Ca2CdIBr5 in Cm, +1.2% uniaxial strain along [010] | vdW-DF-C09 | mean atomic volume 30.2 Å³/atom
MgLiAgTiSe4 in I-4 | PET-MAD-S 1.6 (machine-learned potential) | mean atomic volume 25.4 Å³/atom
ZrRuGa in P-62m | HSE06 | mean atomic volume 16.3 Å³/atom
Ag2SiS2Te in Imm2 | PBEsol | mean atomic volume 23.5 Å³/atom
HfTi2Fe3Al6 in Imm2 | AM05 | mean atomic volume 13.6 Å³/atom
Ta2Mo2C3 in R3m | PET-MAD-S 1.6 (machine-learned potential) | mean atomic volume 11.7 Å³/atom
CrCo2Al in I4/mmm | HSE06 | mean atomic volume 11.5 Å³/atom
BaRuAs2 in R-3m | PBEsol | mean atomic volume 21.9 Å³/atom